Calculated properties

Task: estimate the GGA-PBEsol result for a (100) slab of CoB (cobalt monoboride) (Pnma) (d_slab = 10.2 Å).
Answer: surface energy 3.51 J/m2

Task: estimate the GGA-PBEsol result for a (110) slab of ordered Al0.5In0.5N (P4/mmm) (d_slab = 4.4 Å).
Answer: surface energy 0.88 J/m2

Task: estimate the MACE-MPA-0 (machine-learned potential) result for a (111) slab of cubic titanium hydride (d_slab = 12.8 Å).
Answer: surface energy 1.42 J/m2

Q: What does GGA-PBEsol give for a (110) slab of ordered W0.6Mo0.4 (C2/m) (d_slab = 12.6 Å)?
A: The surface energy is 3.63 J/m2.

Task: estimate the GGA-PBEsol result for the (010) surface of Ga2AlAsSb2 (Imm2) (6.4 Å film).
Answer: surface energy 0.64 J/m2

Q: What does PET-OMAD-S (machine-learned potential) give for a (11-20) slab of CaMgTe2 (P3m1) (d_slab = 9.5 Å)?
A: The surface energy is 0.29 J/m2.

Task: estimate the GGA-PBE result for a (11-20) slab of δ-tungsten mononitride (P-6m2) (d_slab = 7.1 Å) (remark: doubtful: it includes the strain energy of another functional's geometry).
Answer: surface energy 1.76 J/m2

Task: estimate the MEAM (force field) result for a (100) slab of NiCu5 (C2/m) (d_slab = 8.2 Å).
Answer: surface energy 1.21 J/m2

Q: What does GGA-PBEsol give for a (001) slab of delta-hafnium nitride (d_slab = 9.1 Å) (remark: doubtful: it includes the strain energy of another functional's geometry)?
A: The surface energy is 1.95 J/m2.

Task: estimate the PET-MAD-S 1.6 (machine-learned potential) result for a (11-20) slab of ordered Hf0.5Zr0.5 (P-6m2) (d_slab = 7.9 Å).
Answer: surface energy 1.97 J/m2

Task: estimate the SevenNet-l3i5 (machine-learned potential) result for a (110) slab of RhCoAl2 (P4/mmm) (d_slab = 6.2 Å).
Answer: surface energy 1.77 J/m2

Q: What does Stillinger-Weber (force field) give for a (11-20) slab of ordered ZnS0.5Te0.5 (R3m) (d_slab = 8.2 Å)?
A: The surface energy is 0.80 J/m2.